First-principles data

formula & space group & theory & remark & result \\
\hline
Ca2Pt3In5 intermetallic & Cmc21 & r²SCAN & - & per-atom electron population of the occupied Pt(5d) states 9.1; centre of gravity of the occupied Pt 5d states with respect to the Fermi energy -3.28 eV; per-atom electron population of the occupied In(5s) states 1.2; centre of gravity of the occupied In 5s states with respect to the Fermi energy -5.75 eV; per-atom electron population of the occupied In(5p) states 2.2; centre of gravity of the occupied In 5p states with respect to the Fermi energy -3.15 eV \\
iron aluminum silicide Fe6AlSi & Cmmm & r²SCAN & - & E_form -0.19 eV per atom \\
Nb4SnGeC2 & P-6m2 & r²SCAN & - & unscreened Drude plasma energy 4.63 eV; minimum unscreened plasma energy over polarizations 3.38 eV; lowest plasmon energy ħω_pl 20.57 eV; solar absorptance αs (opaque) 42 %; visible light transmittance of a 10 nm film 26 %; hyperbolic bandwidth 0.00 eV \\
Ba2CaRe2N6 & C2/m & r2SCAN + SOC & - & valence-band spin-splitting energy 0.00 meV; valence-band spin-splitting coefficient α 0.00 eV Å; conduction-electron spin splitting 0.00 meV; conduction-band spin-splitting constant α 0.00 eV Å \\
Y5Al3 & I4/mcm & r²SCAN & - & atomic volume 27.2 A^3/atom \\
Ti3Pt3Zn2 intermetallic & Immm & r²SCAN & - & largest spin magnetic moment in an atom-centered sphere 0.82 Bohr magnetons \\
CaAgGa intermetallic & C2/m & r²SCAN & - & E_form -0.44 eV per atom \\
Mg2Ga7Al2 intermetallic & P-1 & r²SCAN & - & mean net atomic charge of Mg from Bader analysis 1.46 e; mean net atomic charge of Ga from Bader analysis -0.68 e; mean net atomic charge of Al from Bader analysis 0.93 e \\
FeIr4Zn2Sn intermetallic & P4/mmm & r²SCAN & - & calculated fundamental gap including spin–orbit effects 0.00 eV \\
ScZrFeCu intermetallic & F-43m & r²SCAN & metallic, and in good metals electrons carry most of the heat & bulk modulus divided by modulus of rigidity 2.34; longitudinal sound velocity 5.00 km/s; transverse sound velocity 2.61 km/s; Debye velocity 2.92 km/s; Debye characteristic temperature 341 K; minimum phonon thermal conductivity 0.87 W/m·K \\
Ba2PdAg intermetallic & Fm-3m & r²SCAN & - & ⟨ε2^inter⟩ (800–2500 nm) 0.66 \\
plutonium technetium nitride Pu2TcN3 & Immm & r²SCAN & - & atomic volume 13.6 A^3/atom \\
V2O3(SeO4)2 & C2/c & r²SCAN & - & VB1–VB2 splitting 0.00 eV \\
lanthanum magnesium molybdenum oxide La2MgMoO6 & P21/c & r2SCAN+U & - & E_form -3.19 eV per atom \\
FrYTe2 & R-3m & r2SCAN+rVV10 & - & basal-plane hole effective mass 0.40 m0; m*h,∥c 3.6 m0 \\
Y6AsTe3S2 & C2/m & r2SCAN+rVV10 & - & reflectance trough wavelength 420 nm; reflectance at the dip 21 % \\